First-principles data

* Fr₂CuF₅ (No. 123), oxygen at the fluorine position (5-fold site), doped with 10% oxygen: r²SCAN+D3(BJ) (remark: doubtful: the cells may differ in a second way, such as a distortion that only some of them made, so their differences needn't come from the stated change) density of states within about 0.4 eV of the Fermi level 0.035 states/eV per atom, spin polarisation near the Fermi level 49.47 %, net spin moment of the cell 3 μB, largest spin moment on one atom 1.203 μB
* In₂Te (No. 164): PBEsol density of states within about 0.4 eV of the Fermi level 0.361 states/eV per atom
* Ba₂ScHfO₆ (No. 225), neutral scandium-on-barium antisite defect, 30-atom host supercell: HLE17 density of states within about 0.4 eV of the Fermi level 0.608 states/eV per atom
* Ca2Rh2As (P-1), Bi substituting for As, 1 in 6: OFR2 density of states within about 0.4 eV of the Fermi level 0.395 states/eV per atom
* VWGeSi₃ (No. 38), molybdenum at the tungsten position, sublattice concentration 1/6: r²SCAN density of states within about 0.4 eV of the Fermi level 0.317 states/eV per atom
* Pd₃Al (No. 140), lead at the aluminum position, sublattice concentration 1/8: TM density of states within about 0.4 eV of the Fermi level 0.576 states/eV per atom
* Rh₄Ni (No. 87): r²SCAN density of states within about 0.4 eV of the Fermi level 1.466 states/eV per atom
* ordered NbWS₁.₅Se₂.₅ (No. 6), neutral tungsten vacancy (next to 2 S and 4 Se), 24-atom host supercell: HSE06+D3(BJ) density of states within about 0.4 eV of the Fermi level 0.145 states/eV per atom
* Ir₂AuZn₃ (No. 65), neutral zinc-on-iridium antisite defect, 24-atom host supercell: r²SCAN+SOC density of states within about 0.4 eV of the Fermi level 0.267 states/eV per atom
* Hf₂Nb₃C₅ (No. 12), tungsten at the niobium position (site 2 of 2), sublattice concentration 1/9: mBEEF density of states within about 0.4 eV of the Fermi level 0.283 states/eV per atom
* Bi₃Te₄ (No. 65): WC density of states within about 0.4 eV of the Fermi level 0.398 states/eV per atom
* ZrNi₄P₂ (No. 136): MGGAC (remark: doubtful: the average over energy may be far from the value at the Fermi level itself, and can even change the other way) density of states within about 0.4 eV of the Fermi level 0.689 states/eV per atom
* ordered W₀.₅Mo₂.₅Al (No. 115), manganese at the tungsten position, sublattice concentration 1/4: r²SCAN+rVV10 density of states within about 0.4 eV of the Fermi level 0.453 states/eV per atom
* ordered NbWSe₃.₅Te₀.₅ (No. 1), iodine at the selenium position (site 3 of 7), sublattice concentration 1/14: GFN1-xTB (tight binding) density of states within about 0.4 eV of the Fermi level 0.561 states/eV per atom
* RbFe2Te3 (Cmcm), neutral Fe vacancy, 24-atom cell: PBEsol density of states within about 0.4 eV of the Fermi level 0.583 states/eV per atom, spin polarisation near the Fermi level 7.42 %, net spin moment of the cell 3.837 μB, largest spin moment on one atom 2.489 μB
* Si3GeSn2 (P3m1), neutral Si vacancy (site 6 of 6), 36-atom cell: HSE06 (remark: doubtful: a label or description may not fit the structure that was computed) density of states within about 0.4 eV of the Fermi level 0.178 states/eV per atom